Simulation summary

Y3AuZn2 [P-3m1]
functional: hybrid DFT (HSE06)
mean atomic volume: 23.1 A^3/atom